Relaxed structures from a DFT study of Sc on Si's site in SiC (F-43m)

They can include metastable forms and reference structures, such as a clean host or a free molecule. Learned potentials proposed many of the starting structures, and made any amorphous part.

A periodic cell (C128ScSi127, net moment 1 μB), relaxed in r2SCAN:
256
Lattice="-8.7134 8.7134 8.7134 8.7134 -8.7134 8.7134 8.7134 8.7134 -8.7134" pbc="T T T"
Si 8.712 8.712 -8.713
C 7.624 7.625 -7.623
Si 8.712 6.534 -6.534
Si 6.538 8.713 -6.531
C 7.623 5.446 -5.446
C 5.446 7.624 -5.445
C 9.8 7.624 -5.443
C 5.443 11.979 -5.444
Si 8.711 4.355 -4.355
Si 6.535 6.534 -4.357
Si 10.89 6.534 -4.356
Si 4.356 8.714 -4.357
C 7.623 3.268 -3.267
C 12.005 3.292 -3.265
C 5.445 5.447 -3.268
C 9.803 5.446 -3.266
C 3.267 7.625 -3.267
C 7.625 7.624 -3.269
C 5.446 9.804 -3.268
Si 8.726 2.194 -2.163
Si 13.072 2.183 -2.173
Si 6.537 4.355 -2.18
Si 10.894 4.361 -2.172
Si 4.36 6.535 -2.184
Si 8.714 6.534 -2.179
Si 2.178 8.714 -2.18
Si 6.54 8.716 -2.184
Si 4.355 10.893 -2.18
C 3.266 1.088 -1.089
C 7.623 1.09 -1.088
C 12.005 1.092 -1.064
C 16.336 1.089 -1.089
C 5.447 3.266 -1.091
C 9.803 3.291 -1.066
C 3.272 5.441 -1.097
C 7.625 5.447 -1.089
C 1.09 7.623 -1.089
C 5.454 7.623 -1.097
C 3.267 9.804 -1.091
C 5.442 11.977 -1.086
C 3.262 14.157 -1.086
Si 4.347 -0.002 0.01
Si 8.711 0.002 -0.002
Si 13.079 0.001 0.012
Si 2.178 2.173 -0.004
Si 6.537 2.176 -0.001
Si 10.894 2.184 0.005
Si 15.247 2.176 0.001
Si 4.361 4.352 -0.004
Si 8.715 4.366 0.01
Si 2.185 6.528 -0.017
Si 6.54 6.535 -0.004
Si 4.376 8.721 -0.019
Si 2.179 10.899 -0.004
C 3.259 -1.088 1.097
C 7.623 -1.09 1.089
C 11.981 -1.089 1.092
C 1.087 1.089 1.09
C 5.445 1.088 1.091
C 9.803 1.09 1.089
C 14.166 1.089 1.098
C 3.272 3.26 1.084
C 7.625 3.268 1.091
C 11.983 3.271 1.094
C 1.102 5.413 1.056
C 5.453 5.441 1.084
C 9.801 5.454 1.097
C 3.3 7.611 1.056
C 7.624 7.625 1.09
C 1.088 9.806 1.088
C 5.447 9.804 1.089
C 3.266 11.982 1.09
C 1.088 14.161 1.089
Si -0.022 6.481 2.124
Si 2.232 8.735 2.124
Si 4.354 -2.177 2.18
Si 8.712 -2.177 2.178
Si 13.067 -2.177 2.18
Si 2.174 -0.001 2.182
Si 6.535 -0.001 2.177
Si 10.89 0.001 2.178
Si -0.001 2.177 2.178
Si 4.36 2.173 2.179
Si 8.714 2.178 2.177
Si 13.07 2.178 2.18
Si 2.185 4.339 2.172
Si 6.54 4.353 2.179
Si 10.89 4.359 2.18
Si 4.374 6.528 2.172
Si 8.714 6.539 2.182
Si 6.536 8.714 2.178
Si -0.021 10.916 2.165
Si 4.36 10.899 2.178
Si 2.176 13.072 2.18
C 1.302 7.411 3.055
C -1.196 9.908 3.163
C 3.268 -3.265 3.268
C 7.624 -3.267 3.268
C 11.973 -3.26 3.269
C 5.446 -1.088 3.268
C 9.8 -1.087 3.268
C -1.088 1.09 3.27
C 3.267 1.089 3.269
C 7.625 1.088 3.267
C 11.979 1.089 3.268
C 1.09 3.267 3.267
C 5.454 3.259 3.267
C 9.801 3.267 3.268
C -1.093 5.444 3.268
C 3.3 5.413 3.254
C 7.624 5.446 3.269
C 11.978 5.445 3.268
C 5.446 7.623 3.267
C 3.269 9.806 3.268
C 7.623 9.801 3.27
C 1.089 11.983 3.268
Sc 0.055 8.658 4.302
Si -2.194 10.907 4.344
Si 8.712 -4.357 4.356
Si 4.365 -4.345 4.358
Si 13.06 -4.347 4.355
Si 6.538 -2.174 4.357
Si 10.887 -2.175 4.356
Si -0.001 0 4.357
Si 4.356 -0.001 4.357
Si 8.713 0 4.357
Si -2.179 2.18 4.357
Si 2.178 2.177 4.358
Si 6.54 2.173 4.359
Si 10.887 2.175 4.357
Si 4.376 4.337 4.365
Si 13.058 4.347 4.358
Si 0 4.355 4.357
Si 8.714 4.357 4.358
Si -2.203 6.522 4.378
Si 2.232 6.481 4.378
Si 6.536 6.535 4.358
Si -4.355 8.715 4.359
Si 4.358 8.713 4.357
Si 2.191 10.916 4.378
Si 6.533 10.892 4.357
C 7.623 -5.446 5.445
C 11.979 -5.446 5.445
C 5.452 -3.259 5.446
C 9.801 -3.267 5.446
C 3.266 -1.089 5.446
C 7.625 -1.087 5.447
C 1.086 1.09 5.444
C 5.446 1.089 5.447
C 9.8 1.088 5.447
C -1.09 3.269 5.447
C 3.267 3.266 5.447
C 7.624 3.267 5.447
C 11.972 3.26 5.446
C -3.293 5.421 5.449
C 1.088 5.444 5.449
C 5.447 5.446 5.447
C 9.802 5.447 5.446
C -5.446 7.624 5.447
C 3.269 7.625 5.449
C 7.623 7.626 5.444
C -3.269 9.803 5.447
C 5.444 9.803 5.447
C -1.195 7.52 5.552
C 1.193 9.908 5.552
Si 6.533 -4.355 6.533
Si 10.891 -4.36 6.53
Si 4.356 -2.177 6.535
Si 8.712 -2.179 6.533
Si 2.174 0 6.532
Si 6.535 0 6.536
Si -0.001 2.18 6.535
Si 4.355 2.176 6.537
Si 8.713 2.178 6.536
Si -2.184 4.354 6.54
Si 2.179 4.353 6.543
Si 6.537 4.358 6.537
Si 10.89 4.357 6.535
Si -4.362 6.533 6.541
Si 4.36 6.534 6.543
Si 8.713 6.539 6.532
Si -6.534 8.713 6.535
Si 6.533 8.713 6.535
Si -4.356 10.89 6.533
Si -0.021 6.522 6.56
Si -2.194 8.7 6.55
Si 2.191 8.734 6.56
C 9.803 -5.454 7.616
C 5.449 -5.443 7.628
C 3.269 -3.263 7.628
C 7.622 -3.268 7.623
C 1.088 -1.089 7.624
C 5.443 -1.088 7.623
C -1.089 1.09 7.624
C 3.258 1.089 7.617
C 7.623 1.09 7.626
C 1.087 3.266 7.627
C 5.442 3.271 7.621
C 9.801 3.27 7.623
C -1.092 5.421 7.649
C 3.266 5.447 7.626
C 7.624 5.454 7.617
C -7.625 7.625 7.624
C -3.291 7.623 7.647
C 1.089 7.624 7.627
C 5.447 7.626 7.627
Si 4.355 -4.355 8.715
Si 8.705 -4.376 8.694
Si 2.177 -2.177 8.716
Si 6.527 -2.179 8.71
Si 0 0.001 8.714
Si 4.344 0.001 8.704
Si 8.713 0 8.712
Si -2.177 2.18 8.715
Si 2.176 2.178 8.714
Si 6.529 2.183 8.711
Si -0.002 4.347 8.726
Si -4.359 4.358 8.715
Si 4.355 4.358 8.715
Si 8.712 4.369 8.704
Si -6.537 6.536 8.716
Si -2.185 6.533 8.718
Si 2.176 6.537 8.716
Si 6.535 6.537 8.714
C 7.622 -5.447 9.802
C 5.444 -3.267 9.804
C 3.265 -1.089 9.802
C 7.621 -1.089 9.801
C 1.088 1.089 9.804
C 5.42 1.092 9.778
C -1.089 3.26 9.811
C 3.262 3.271 9.8
C 7.621 3.292 9.778
C -3.271 5.444 9.808
C 1.088 5.445 9.805
C 5.442 5.451 9.8
Si 6.527 -4.36 10.891
Si 4.354 -2.176 10.894
Si 2.179 0.001 10.893
Si 6.51 0.021 10.879
Si 0 2.175 10.896
Si 4.352 2.184 10.889
Si -2.178 4.357 10.893
Si 2.176 4.359 10.893
Si 6.529 4.361 10.889
C 1.089 -1.087 11.983
C 5.443 -1.089 11.981
C 3.267 1.09 11.981
C -3.266 3.27 11.983
C 1.088 3.267 11.982
C 5.422 3.291 11.98
Si 2.179 -2.177 13.071
Si 0 0 13.07
Si 2.179 2.178 13.069
C 1.089 1.088 14.158
Si -0.003 2.173 15.243

A periodic cell (C128ScSi127, charge -1), relaxed in r2SCAN:
256
Lattice="-8.7134 8.7134 8.7134 8.7134 -8.7134 8.7134 8.7134 8.7134 -8.7134" pbc="T T T"
C 7.497 7.498 -7.497
Si 8.69 6.516 -6.515
Si 6.515 8.691 -6.515
C 7.62 5.416 -5.415
C 5.415 7.621 -5.415
Si 4.352 4.353 -4.353
Si 6.528 6.529 -4.352
Si 8.71 4.345 -4.344
Si 4.344 8.711 -4.344
C 3.265 3.266 -3.265
C 7.624 3.258 -3.257
C 11.974 3.272 -3.271
C 5.44 5.442 -3.261
C 9.801 5.445 -3.266
C 3.256 7.625 -3.257
C 7.622 7.623 -3.268
C 5.444 9.802 -3.266
C 3.271 11.975 -3.271
Si 4.352 2.175 -2.175
Si 8.712 2.174 -2.173
Si 13.064 2.184 -2.184
Si 2.174 4.354 -2.175
Si 6.533 4.354 -2.176
Si 10.888 4.36 -2.178
Si 4.352 6.535 -2.176
Si 8.711 6.536 -2.18
Si 2.172 8.713 -2.173
Si 6.535 8.713 -2.18
Si 4.359 10.89 -2.178
Si 2.183 13.066 -2.184
C 3.266 1.089 -1.088
C 7.622 1.087 -1.086
C 11.98 1.09 -1.09
C 1.088 3.267 -1.088
C 5.446 3.268 -1.088
C 9.802 3.267 -1.088
C 3.267 5.447 -1.088
C 7.624 5.446 -1.089
C 1.085 7.624 -1.086
C 5.445 7.625 -1.089
C 3.266 9.803 -1.088
C 1.089 11.981 -1.09
Sc -0.001 0 0.001
Si 4.35 0 0.001
Si 8.712 0 0.001
Si 13.075 0 0.001
Si 2.197 2.198 0.023
Si 6.532 2.178 0.001
Si 10.893 2.178 0
Si -0.001 4.351 0.001
Si 4.367 4.369 0.003
Si 8.712 4.357 0.001
Si 2.176 6.533 0.001
Si 6.538 6.54 0.001
Si -0.001 8.713 0.001
Si 4.355 8.713 0.001
Si 2.176 10.894 0
Si -0.001 13.076 0.001
C 3.266 -1.089 1.09
C 7.622 -1.087 1.087
C 11.98 -1.09 1.091
C 5.444 1.09 1.091
C 9.802 1.087 1.087
C 14.158 1.089 1.09
C -1.09 3.267 1.09
C 3.296 3.297 1.092
C 7.623 3.267 1.089
C 11.979 3.268 1.089
C 1.089 5.445 1.091
C 9.801 5.446 1.09
C 5.454 5.456 1.089
C -1.088 7.623 1.087
C 3.266 7.624 1.089
C 7.626 7.627 1.09
C 1.085 9.803 1.087
C 5.445 9.802 1.09
C -1.091 11.982 1.091
C 3.267 11.98 1.089
C 1.088 14.159 1.09
C 1.214 1.215 1.216
Si 4.353 -2.176 2.176
Si 8.712 -2.174 2.174
Si 13.064 -2.184 2.185
Si 2.197 0.023 2.198
Si 6.532 0.001 2.178
Si 10.893 -0.001 2.178
Si 0.021 2.198 2.198
Si 4.36 2.184 2.185
Si 8.712 2.174 2.174
Si 13.072 2.176 2.176
Si -2.177 4.354 2.176
Si 2.183 4.361 2.185
Si 6.536 4.36 2.179
Si 10.891 4.354 2.177
Si 0 6.533 2.178
Si 4.359 6.537 2.179
Si 8.713 6.536 2.181
Si -2.175 8.713 2.174
Si 2.172 8.714 2.174
Si 6.534 8.714 2.181
Si -0.002 10.894 2.178
Si 4.352 10.892 2.177
Si -2.185 13.066 2.185
Si 2.174 13.073 2.176
C 3.265 -3.266 3.266
C 7.624 -3.258 3.258
C 11.974 -3.272 3.272
C 1.088 -1.089 3.268
C 5.446 -1.088 3.269
C 9.802 -1.088 3.268
C -1.09 1.089 3.268
C 3.296 1.092 3.298
C 7.623 1.088 3.268
C 11.979 1.088 3.269
C -3.267 3.266 3.266
C 1.091 3.297 3.298
C 5.451 3.272 3.272
C 9.801 3.258 3.258
C -1.09 5.447 3.269
C 7.624 5.445 3.267
C 3.271 5.452 3.272
C -3.259 7.625 3.258
C 1.087 7.624 3.268
C 5.444 7.625 3.267
C -1.09 9.803 3.267
C 3.256 9.802 3.258
C -3.273 11.975 3.272
C 1.087 11.98 3.269
Si 8.71 -4.345 4.345
Si 8.714 4.345 4.345
Si -4.346 8.711 4.345
Si 4.344 8.716 4.345
Si 4.352 -4.353 4.354
Si 2.174 -2.176 4.354
Si 6.533 -2.176 4.354
Si 10.888 -2.179 4.36
Si -0.001 0 4.352
Si 4.367 0.002 4.369
Si 8.712 0 4.357
Si -2.177 2.176 4.354
Si 2.183 2.184 4.362
Si 6.536 2.179 4.36
Si 10.891 2.176 4.354
Si -4.354 4.353 4.354
Si 0.001 4.369 4.369
Si 4.359 4.36 4.361
Si -2.177 6.535 4.354
Si 2.178 6.537 4.36
Si 6.537 6.538 4.36
Si -0.001 8.713 4.357
Si -2.18 10.889 4.36
Si 2.175 10.892 4.354
C 7.62 -5.416 5.417
C 5.44 -3.261 5.442
C 9.801 -3.266 5.446
C 3.267 -1.088 5.448
C 7.624 -1.089 5.447
C 1.089 1.09 5.446
C 9.8 1.089 5.447
C -1.09 3.268 5.448
C 7.624 3.266 5.446
C -3.263 5.442 5.442
C 5.446 5.448 5.448
C 9.804 5.416 5.417
C -5.417 7.621 5.417
C -1.091 7.625 5.447
C 3.265 7.625 5.446
C 7.623 7.624 5.447
C -3.268 9.802 5.446
C 1.088 9.802 5.447
C 5.415 9.805 5.417
C 5.455 1.089 5.456
C 3.271 3.272 5.453
C 1.088 5.456 5.456
Si 8.69 -6.516 6.516
Si 6.528 -4.352 6.53
Si 4.352 -2.176 6.535
Si 8.711 -2.181 6.536
Si 2.176 0.001 6.533
Si 6.538 0 6.54
Si 0 2.178 6.533
Si 4.359 2.179 6.538
Si 8.713 2.181 6.536
Si -2.177 4.354 6.535
Si 2.178 4.36 6.538
Si 6.537 4.36 6.538
Si -4.353 6.529 6.53
Si -0.001 6.54 6.54
Si 4.359 6.538 6.538
Si 8.735 6.516 6.516
Si -6.517 8.691 6.516
Si -2.182 8.713 6.536
Si 2.179 8.714 6.536
Si 6.514 8.736 6.516
C 7.497 -7.498 7.499
C -7.499 7.498 7.499
C 5.415 -5.416 7.622
C 3.257 -3.258 7.625
C 7.622 -3.268 7.624
C 1.085 -1.087 7.624
C 5.445 -1.089 7.626
C -1.088 1.087 7.624
C 3.266 1.088 7.625
C 7.626 1.09 7.627
C -3.259 3.258 7.625
C 1.087 3.267 7.625
C 5.444 3.266 7.626
C -5.417 5.416 7.622
C -1.091 5.446 7.626
C 3.265 5.445 7.626
C 7.623 5.446 7.625
C -3.269 7.623 7.624
C 1.089 7.627 7.627
C 5.445 7.624 7.625
Si 6.515 -6.516 8.691
Si 4.344 -4.345 8.712
Si 2.173 -2.174 8.714
Si 6.535 -2.181 8.713
Si -0.001 0 8.714
Si 4.356 0 8.714
Si -2.175 2.174 8.714
Si 2.173 2.174 8.714
Si 6.535 2.181 8.715
Si -4.346 4.345 8.712
Si 4.344 4.345 8.716
Si -0.001 4.357 8.714
Si -6.517 6.516 8.691
Si -2.182 6.536 8.713
Si 2.179 6.536 8.715
Si 6.514 6.516 8.737
C 5.444 -3.266 9.802
C 3.266 -1.088 9.803
C 1.085 1.087 9.804
C 5.445 1.089 9.802
C -1.09 3.267 9.803
C 3.256 3.258 9.803
C -3.267 5.445 9.802
C 1.088 5.446 9.802
C 5.415 5.416 9.806
Si 4.359 -2.179 10.89
Si 2.176 -0.001 10.895
Si -0.002 2.178 10.895
Si 4.352 2.176 10.893
Si -2.18 4.36 10.89
Si 2.175 4.354 10.893
C 3.271 -3.272 11.975
C 1.089 -1.09 11.982
C -1.091 1.09 11.982
C 3.267 1.088 11.98
C -3.273 3.272 11.975
C 1.087 3.268 11.98
Si 2.183 -2.184 13.066
Si -0.001 0 13.076
Si -2.185 2.184 13.066
Si 2.174 2.175 13.074
C 1.088 1.089 14.16
